Simulation summary

1. Ti3Ta2Co2 (C2/m): r2SCAN unsigned on-site spin magnetic moment (Co, w/ SOC) 0.55 Bohr magnetons, net spin magnetisation including spin-orbit coupling 0.54 μB per formula unit
2. Ta5AlP2 (I4/mcm): r2SCAN Drude plasma frequency 4.23 eV, square root of the mean-square Fermi velocity 4.95 ×10⁵ m/s, product of electrical resistivity ρ and carrier mean free path λ 14.4 ×10⁻¹⁶ Ω m², min. plasma freq. 4.16 eV, maximum plasma frequency 4.37 eV, resistivity–mean free path product along the best axis 13.7 ×10⁻¹⁶ Ω m²
3. MgZrRh (Pnma): r2SCAN interband ε_2 averaged over 800–2500 nm 32
4. K2CoPd2O6 (C2/m): r²SCAN+U cell volume per atom 13.6 Å³ per atom
5. La2Mn2Si2N (C2/m): r2SCAN N quadrupolar coupling constant C_Q (absolute value) 0.190 MHz, highest NQR transition frequency for N 0.180 MHz
6. Yb2Cu3(TeO3)4Cl4 (P-1): r²SCAN+rVV10 shifted to the HSE06 gap principal index of refraction at λ = 589 nm with vibration direction 33° from c 1.94, 589 nm refractive index along an indicatrix axis inclined at 23° to b 2.10, n (λ = 589 nm, E at 31° to a) 2.17
7. LiGaUBr6 (P-31c): r²SCAN+U unsigned on-site spin magnetic moment (U, w/ SOC) 1.83 Bohr magnetons, net spin magnetisation including spin-orbit coupling 1.90 μB per formula unit
8. Li2ZnSnS4 (Pc): r2SCAN slope of E_g versus pressure 36.8 meV/GPa, calculated dE_g/d ln V -1.54 eV, calculated dE_g^dir/d ln V -1.54 eV, bulk modulus B 41.9 GPa